According to r2SCAN, CeMgScN3 (space group Imm2) has a shear modulus of 66 GPa and a Young's modulus E of 171 GPa.